Task: estimate the r²SCAN result for rhombohedral GaSb6P2As5 [R3m, rhombohedral] (remark: without LO-TO splitting).
Answer: highest zone-center phonon 308 cm⁻¹